First-principles data

When intermetallic Na3Sn2Bi (space group P4/mmm, tetragonal) is calculated with r2SCAN+rVV10, the width of the clear window above the lowest plasmon is 0.00 eV, the width of the hyperbolic range of photon energy is 1.26 eV, the chroma C* is 4, the lightness L* is 87, the redness a* is 0.00 and the yellowness b* is -4. We ran r2SCAN+rVV10 on antimony arsenide (SbAs) (space group R3m, rhombohedral) and found that its formation energy is -0.01 eV per atom.